Within optB86b-vdW, Mo3NbAs4 (#6) (remark: doubtful: it includes the strain energy of another functional's geometry) is found to have a ΔH_f of -0.32 eV per atom.
ZnCa5O6 (#187) was studied in HSE06@PBE, where its calculated direct gap E_g,dir equals 3.991 eV.
SnTiBa2O6 (#225) was studied in AM05, where its ΔH_f equals -2.74 eV per atom.
Within r²SCAN, ordered Sc0.8In0.2N (#166) is found to have a ΔH_f of -1.75 eV per atom.
Within GGA-PBE, Al3PAs2 (P3m1) (+2.4% biaxial strain in the (0001) plane) is found to have a calculated direct gap E_g,dir of 1.746 eV.
Within PET-OMAD-S (machine-learned potential), ordered HgSe0.2Te0.8 (#160) is found to have a minimum optical phonon frequency ω_min at the Γ point (imaginary modes negative) of 12.16 cm⁻¹.
Within GGA-PBE, Ag2TlSe2 (I4/mmm) (remark: doubtful: it includes the strain energy of another functional's geometry) is found to have a ΔH_f of -0.13 eV per atom.
SnReTe4 (P-6m2) (at 4 GPa) was studied in r²SCAN, where its D(E) averaged from about 0.2 eV below to about 0.2 eV above E_F equals 0.715 states/eV per atom.
2H-SiC (biaxially strained by -0.75% in the (0001) plane) was studied in LAK, where its total energy per atom referenced to zero strain equals 2.400 meV atom⁻¹ and its direction-averaged in-plane stress σ_ip (positive for tension) equals -4.861 GPa.
CrSb2 (#34) (-3.6% strain applied along the [010] axis) was studied in CHGNet 0.3.0 (machine-learned potential), where its total energy per atom referenced to zero strain equals 2.368 meV atom⁻¹ and its uniaxial stress σ (positive in tension) equals -0.850 GPa.
Within r²SCAN, InAg2 (#194) is found to have a mass density of 9.580 g/cm^3, a mean nearest-neighbour (NN) spacing of 2.805 Å, an a of 4.781 Å, a c of 5.789 Å and an Ag-site bond distance averaged over the first neighbor shell of 3.038 Å.
Within GGA-PBE, MoTiTe2Se2 (#187) is found to have a D(E) averaged from about 0.2 eV below to about 0.2 eV above E_F of 0.546 states/eV per atom.
LaVTe4 (P2/m) was studied in rVV10 (remark: doubtful: it includes the strain energy of another functional's geometry), where its ΔH_f equals -0.56 eV per atom.
Within GGA-PBE, FeNiGe2 (Pmc21) (-2.25% biaxial strain in the (001) plane) is found to have a volume per atom of 13.4 Å^3/atom.
CoAg (P-6m2) was studied in r²SCAN (remark: doubtful), where its magnetic moment per atom equals 0.90 Bohr magnetons per atom.
Within rigid-ion Morse (force field), tetragonal TiBaO3 (#99) (biaxially strained by -0.8% in the (110) plane) (remark: doubtful) is found to have a total energy per atom referenced to zero strain of 1.779 meV atom⁻¹ and a direction-averaged in-plane stress σ_ip (positive for tension) of -2.838 GPa.